Formula	Case	Method	Remark	Result
gas-phase formation of SiHCl₂SiCl₃ and SiHCl₃ from SiH₂Cl₂ and Si₂Cl₆ by silylation	-	transition-state theory with Eckart tunneling on r2SCAN-D4//ωB97X-D3(BJ)	not checked against measurements	log10 of the rate constant in cm³ molecule⁻¹ s⁻¹ (100 °C, high-pressure limit) -52.2; log10 of the rate constant in cm³ molecule⁻¹ s⁻¹ (200 °C, high-pressure limit) -44.4; log10 of the rate constant in cm³ molecule⁻¹ s⁻¹ (300 °C, high-pressure limit) -39.3; log10 of the rate constant in cm³ molecule⁻¹ s⁻¹ (400 °C, high-pressure limit) -35.7
two-atom system of uncharged Co and Ni in free space	lowest-lying electronic state obtained	scalar-relativistic r2SCAN	-	highest occupied orbital energy (0.6 Å apart) -4.94 eV; highest occupied orbital energy (0.7 Å apart) -5.11 eV; highest occupied orbital energy (0.8 Å apart) -5.33 eV; highest occupied orbital energy (0.9 Å apart) -5.17 eV; highest occupied orbital energy (1 Å apart) -4.33 eV; highest occupied orbital energy (1.1 Å apart) -4.10 eV
hydroxylated α-Al₂O₃(0001) with 15.3 bridging OH/nm²	reaction O-H* + SiH4 → O-SiH3* + H2 (first ligand exchange), in-plane supercell area 1.37 nm²	ωB97M-V//r2SCAN+rVV10	not checked against measurements	adsorption energy before reaction (negative if bound) -0.31 eV; reaction energy (from the separated reactants to the separated products) 0.77 eV; reaction energy (from the separated reactants to the separated products, at the best site found) -1.00 eV; reaction energy (from the separated reactants to the adsorbed products, before desorption) 0.66 eV; desorption energy of the gaseous product 0.11 eV
a free-standing (001) film of 4 cation layers cut from polar orthorhombic (Pca21) ZrO2	polar axis c, with 2 H2O taken up on each face per 27 Å² cell, faces named by its polarization as cut	r2SCAN on r2SCAN+rVV10 geometries	not checked against measurements; the film left that phase as it relaxed, and what it became depends on the search	excess energy per surface area (mean of both faces, relative to the crystal and free H2O at 0 K) -0.205 J/m²; energy relative to the bulk monoclinic (P21/c) phase and free H2O at 0 K -35.6 meV per cation